Calculated properties

With BEEF-vdW on rescaled rev-vdW-DF2 geometries, we obtain for interstitial H in the Cu(100) subsurface (least tightly bound of 9 adsorbed H per cell (15.4 per nm²), incorporated at its most favorable site up to 2.15 Å into the slab, with the others kept on the surface) (remark: the same calculation in rev-vdW-DF2 missed its lab check on pure metals; a host atom moved far off its site; metastable, as a structure with another adatom moved lies lower) an energy relative to the H adatom of -0.30 eV.